r²SCAN+rVV10//rev-vdW-DF2 run on PF* dissociation to F* and P* on the Rh(111) surface (remark: not checked against measurements; the slab's lower magnetic state isn't used) finished: surface reaction energy ΔE, each adsorbate in its own cell = 0.44 eV
ωB97M-V/SMD//B3LYP-D4 run on first intermediate in the aqueous cleavage of the Ge-Ge bond of GeH(GeH3)F-GeH3 (a cluster model of germanium) by OH⁻, 3 further explicit waters, etchant at 1 mol/L, associative path; at this point: adduct finished: Ge-Ge WBO (bond to leaving group) = 0.96, intrinsic atomic orbital partial charge on the central germanium atom = 0.59 e, leaving-germanium IAO charge = 0.25 e, Wiberg bond order (WBO) of the new germanium–oxygen bond = 0.56
r²SCAN+rVV10//rev-vdW-DF2 run on Ru(101̄5) with adsorbed CH₃C(CH₃)CHC(CH₃)CH₃ (remark: the same calculation in rev-vdW-DF2 missed its lab check) finished: ΔEf [CH₄(g)/H₂(g) reference] = 3.54 eV
ωB97X-D3(BJ) run on gas-phase ligand exchange Rh(Me-amd)(CO)2 + BH3 → RhH(CO)2 + BH2N(C(CH3)(NCH3))(CH3), Me-amd: N,N'-dimethylacetamidinate finished: relative entropy ΔS of the singlet TS in step 2 of 2 at 298 K and 1 bar (separated reactants as zero) = -157.8 J/(mol K), zero-point vibrational energy (ZPVE) of the transition state relative to the separated reactants for singlet step 2 of 2 = 11.5 kJ mol⁻¹
PBEsol ΔSCF on r²SCAN+rVV10 geometries run on α-cristobalite SiO2(101) with 4.9 single silanols per nm², C atom (in C4H8O; bonded to 3 H and C) of reacted butanal (turned into C4H9O2 (with OH from the slab, on Si)), coverage 0.61 per nm² (remark: not checked against measurements; other products may be lower) finished: core-level C 1s binding-energy shift (relative to C bonded to 3 H and C in gaseous butanal) = -0.70 eV
r²SCAN ΔSCF on r²SCAN+rVV10 geometries run on amorphous InGaZnO₄ surface at a coverage of 6.9 OH per nm², Cl atom (in Cl5Si2; bonded to Si; one of 5 alike) of the adsorbed product of the step O-H* + Si2Cl6 → O-Si(SiCl3)Cl2* + HCl (SiCl3 = trichlorosilyl), areal coverage of 0.86 per square nanometer (remark: its lab check passed, but had no case like this; one small patch, and a learned potential made the glass; the surface is metastable, as it has a lower form; the product may have lower forms) finished: Cl 2p3/2 XPS peak position on a binding-energy scale zeroed at the adsorbate-free surface's vacuum level and calibrated with one measured line = 205.11 eV
r2SCAN run on orthorhombic NiSi (Pnma, orthorhombic), MnP-type, b < a < c, uniaxial tension along [100], all other stress components relaxed (remark: not well converged with the k-mesh, so an early peak may not be real) finished: true stress σ at a tensile strain of 1% = 1.71 GPa, true stress σ at a tensile strain of 2.5% = 3.61 GPa, true stress σ at a tensile strain of 3.1% = 4.44 GPa, true stress σ at a tensile strain of 3.8% = 5.18 GPa, true stress σ at a tensile strain of 4.1% = 5.26 GPa
rev-vdW-DF2 run on bromine transfer from adsorbed SiBr₂Cl to the Si-terminated (101̄1) surface of hexagonal MoSi₂ to form adsorbed SiBrCl (remark: the surface itself rearranges) finished: TS Si···Br distance (bond cleavage) = 2.91 Å, ν_imag of the transition state (magnitude, slab frozen) = 115 1/cm, net atomic Bader charges summed over the adsorbate in the transition state = -0.57 e, zero-point energy contribution to the forward activation barrier = -0.02 eV
RPBE//PBE0-D3(BJ) run on gas-phase reaction Ru(cymene)(chd) → Ru(chd) + cymene, chd: 1,3-cyclohexadiene, cymene: p-cymene (remark: not checked against measurements) finished: enthalpy of reaction at 298 K = 226.0 kJ mol⁻¹
ωB97X-D3(BJ) run on transition state of the gas-phase silylation MoH2Cp2 + Si2H6 → MoH(SiH3)Cp2 + SiH4, on the singlet surface finished: bond-forming Si···H distance = 2.23 Å, Mayer bond order of the developing silicon–hydrogen bond = 0.18
B3LYP-D4/C-PCM run on the third transition state in the aqueous cleavage of the Ga-O bond of [Ga(OH)3-OSi(OH)3]⁻ (a cluster model of a silicate of Ga) by HF, 3 further explicit waters, etchant at 1 mol/L, a path on which the metal first binds the new group; at this point: Ga-O breaks finished: Ga–O(leaving group) distance = 2.688 Å, abs(ν_imag) = 43 1/cm
PBEsol on rescaled r²SCAN geometries run on cubic Cu (Fm3̄m, cubic), Ta_Cu-B_i pair, cell with 108 lattice sites, defect–defect distance 2.16 Å, 4 bridging host atoms, B 5-fold coordinated to Cu (remark: not checked against measurements; the lone B has another site of nearly the same energy) finished: binding energy Eb (positive values indicate an attractive interaction) = 0.169 eV
r²SCAN+rVV10 run on polar orthorhombic HfO₂ (space group 29) with cation-site Ni at 3.12% and compensating O vacancies on 1.56% of the O sublattice, 0 GPa, one Hf₃₁NiO₆₃ quasirandom supercell, spatially uniform +P to −P switching, tetragonal pathway (remark: the tetragonal structure is distorted) finished: volume per cation site (TS) = 33.08 Å³, calculated energy band gap (at the transition state) = 3.01 eV
LAK on r²SCAN geometries run on amorphous In-Ga-Zn-O (In:Ga:Zn = 2:1:3), O atom (bonded to 4 In at 2.13 to 2.25 Å), defect-free, melt-quenched sample 1 (remark: such values missed their lab check; a learned potential made the glass) finished: C_Q (e²qQ/h) of ¹⁷O = -1.62 MHz
optB88-vdW//rev-vdW-DF2 run on MoO(NH)(OH)Cl adsorbed on the Mo/N-terminated (001) surface of β-Mo₂N (remark: the same calculation in rev-vdW-DF2 missed its lab check) finished: E_f [Mo(s)/HCl(g)/NH₃(g)/H₂O(g)/H₂(g) references] = -5.13 eV
r²SCAN + Landauer transport run on Ta at the Σ11 (113)[1-10] symmetric tilt grain boundary in fcc Ir, substituting for Ir, 8.16 solute atoms per nm² (remark: this method missed its lab check on pure metals' clean boundaries; may not be converged) finished: additional specific resistance due to the solute = 0.662 fΩ m², specific resistance = 0.946 fΩ m², ⟨R⟩, average electron reflection probability = 65.8 %, Landauer–Büttiker conductance per unit area = 0.6955 ×10¹⁵ S/m²
LAK on r²SCAN geometries run on 3C-SiC (F-43m) with Te on 6.25% of the C sites (3.0×10²¹ cm⁻³), periodic array of neutral dopants, at the undoped r2SCAN lattice, no spin-orbit coupling (remark: not checked against measurements) finished: doping-induced valence band edge shift (aligned at the host cores) = 0.211 eV, unfolded spectral weight of the valence band maximum = 76 %, Te share of the VB edge = 21 %, ΔE_CBM (doped minus undoped, host cores aligned) = -0.513 eV, CBM spectral weight = 96 %, fraction of the conduction band edge state on tellurium = 7.5 %
PBEsol on r²SCAN+rVV10 geometries run on perovskite SrTiO3, (110) film clamped to the lattice of CaRuO3, space group Imm2, pseudocubic axes a ≤ b (remark: not checked against measurements) finished: site-averaged aa component of the Sr Born effective charge tensor = 2.55 e, avg. Sr Born effective charge (BEC, bb component) = 2.55 e, average c-axis Born charge of strontium = 2.51 e, site-averaged aa component of the Ti Born effective charge tensor = 7.20 e, avg. Ti Born effective charge (BEC, bb component) = 7.20 e, average c-axis Born charge of titanium = 7.38 e
r2SCAN run on monoclinic Hf₀.₅Zr₀.₅O₂, space group P21/c, with Ce substituted on 6.25% of the cation sublattice, epitaxial constraint: polar phase (001), biaxial strain -2%, orientation of lowest energy for this phase, 1 SQS, Hf₁₅Zr₁₅Ce₂O₆₄ (remark: not checked against measurements) finished: smallest pseudocubic lattice constant = 4.977 Å, bpc (apc ≤ bpc ≤ cpc) = 5.180 Å, long-axis lattice parameter of the pseudocubic cell = 5.414 Å
a collision-limit estimate on ωB97M(2)//PBE0-D3(BJ) run on gas-phase reaction Hf(NMe2)3(OH) → Hf(NMe2)3 + OH (remark: not checked against measurements) finished: upper bound on log10(k∞/s⁻¹) at 200 °C = -44.4, upper bound on log10(k∞/s⁻¹) at 300 °C = -33.8, upper bound on log10(k∞/s⁻¹) at 400 °C = -26.3
RPBE ΔSCF on r²SCAN+rVV10 geometries run on clean RuAl(110), surface Ru atom (bonded to 6 Al and 4 Ru, and to C and O of the adsorbate; 0.1 Å above the adsorbate-free surface's top heavy atom) beside intact adsorbed CF3COOH, areal coverage of 1.00 per square nanometer (remark: its lab check passed, but had no case like this; its calibration, in a metal, may not carry over) finished: Ru 3d5/2 XPS peak position on a Fermi-referenced binding-energy scale calibrated with one measured line = 279.20 eV
transition-state theory on rev-vdW-DF2//r²SCAN+rVV10 run on otherwise clean Si(001)-2×1 with in-plane strain ε∥ = −3.0%, reaction SiH2* → SiH* + H* (decomposition of an adsorbed fragment; the group's H moves to a surface Si atom that is bonded to its site) bridging neighbouring atoms of two dimers in one row (Si and Si), 2.22 nm² slab cell (remark: r2SCAN+rVV10 missed its lab check on barriers; a spin crossing wasn't calculated; a state with two lone dangling bonds may have a lower, spin-polarized form) finished: log10[k(400 °C)/s⁻¹] = 7.8, log10[k(600 °C)/s⁻¹] = 9.0, log10[k(800 °C)/s⁻¹] = 9.7, log10[k(1000 °C)/s⁻¹] = 10.3
a collision-limit estimate on r²SCAN-D4//PBE0-D3(BJ) run on the gas-phase reaction [GaH2F]2 → 2 GaH2F (remark: not checked against measurements) finished: upper bound on log10(k∞/s⁻¹) at 200 °C = -0.1, upper bound on log10(k∞/s⁻¹) at 300 °C = 3.1, upper bound on log10(k∞/s⁻¹) at 400 °C = 5.3
r2SCAN run on amorphous In-Ga-Zn-O (In:Ga:Zn = 2:1:1), O atom (bonded to 3 In and 1 Zn; to 3 In without the defect; 3.37 Å from the defect) at interstitial H (charge -1; as a hydroxyl; nearest metals In at 2.5 Å, In at 2.7 Å, Zn at 2.7 Å, In at 2.8 Å and Ga at 3.0 Å) (remark: such values missed their lab check; a learned potential made the glass; metals trap two of the electrons, and in HSE06 such forms are almost never as stable as charge +1; includes a lasting rearrangement of the glass) finished: C_Q (e²qQ/h) of ¹⁷O = -2.59 MHz, ηQ = 0.68
r²SCAN with HSE06 band edges run on ScAl7N8 (Cm), P on Al's site, an ordered alloy, on the 2a site with 4 N neighbours at a mean 1.91 Å (remark: a charge may not be stable; a further charge may be stable) finished: lower limit of the stable charge states = -4 e
PBEsol run on polar orthorhombic ZrO₂ (space group 29) with cation-site Ca at 3.12% and compensating O vacancies on 1.56% of the O sublattice, film orientation (001), +2% biaxial strain, Zr₃₁CaO₆₃ simulation cell, one quasi-random structure (remark: not checked against measurements) finished: unit-cell dimension a = 5.364 Å, b-axis lattice constant = 5.156 Å, c-axis length = 5.029 Å
rev-vdW-DF2 run on CH₃/Mo(111), simulation cell of 1.2 nm² in the surface plane (remark: at best metastable in rev-vdW-DF2) finished: integral adsorption energy per adsorbate at 11.6 nm⁻² (negative if bound) = -1.87 eV
r²SCAN+rVV10 run on bare α-Al2O3(0001), I atom (in I3Si; bonded to Si, and to Al of the surface; one of 2 alike) of reacted SiI4 (split into I3Si (on Al and O) and I (on Al)), coverage 0.73 per nm² (remark: other products may be lower) finished: bonded I–Si distance = 2.55 Å, r(I_ads–Al_surf) = 2.82 Å, height along the surface normal, measured from the adsorbate-free slab's topmost heavy atom = 3.0 Å
LAK with a full core hole on r²SCAN geometries run on amorphous In-Ga-Zn-O (In:Ga:Zn = 1:1:4), O atom (of a hydroxyl; neighbours Zn at 2.00 Å (which has 4 O), Zn at 2.03 Å (4 O), Zn at 2.08 Å (6 O); H at 1.002 Å; 1.0 Å from the defect) at interstitial H (charge +1; as a hydroxyl; nearest metals Zn at 2.4 Å, Zn at 2.4 Å, Zn at 2.5 Å, Zn at 2.7 Å and Zn at 2.8 Å), 1 eV broadening, energies calibrated against the measured ZnO peak (remark: not checked against measurements; a learned potential made the glass) finished: σ_peak (O K-edge absorption, 1st of 2 peaks) = 1.71 Mb, X-ray absorption cross-section σ at the 2nd of 2 O K-edge peaks = 0.38 Mb
DD-PBE0 run on one N atom replacing one O atom in amorphous Ga-Zn oxide (Ga:Zn atomic ratio 2:1), O site, originally CN = 3 with r(O–Ga) = 1.86, 1.92, 2.02 Å (remark: a learned potential made the glass; not checked against measurements, and a related check on crystals missed; a single hole may be bound too weakly; one site in one model) finished: E_CBM - E(−/0) = 1.96 eV, E(−/0) - E_VBM = 2.12 eV
a collision-limit estimate on ωB97M(2)//PBE0-D3(BJ) run on gas-phase reaction Cu(acac)(N2) → Cu(acac) + N2, acac: acetylacetonato (remark: not checked against measurements) finished: upper bound on log10(k∞/s⁻¹) at 200 °C = 7.4, upper bound on log10(k∞/s⁻¹) at 300 °C = 9.0, upper bound on log10(k∞/s⁻¹) at 400 °C = 10.2
PBE0-D3(BJ) on r²SCAN+rVV10 geometries run on amorphous Si₄₀C₄₄H₆₀ (SiC:H, [H] = 42 at.%), reaction Si-Si + H2 → Si-H + H-Si of one molecule with one Si-Si bond, reaction at the bond whose TS lies lowest of those examined (remark: barely checked against measurements; the glass is a bond-switching model; probably about 0.2 eV too low, to judge by coupled cluster on molecules) finished: ETS − E(lowest state of the molecule beside the bond) = 1.51 eV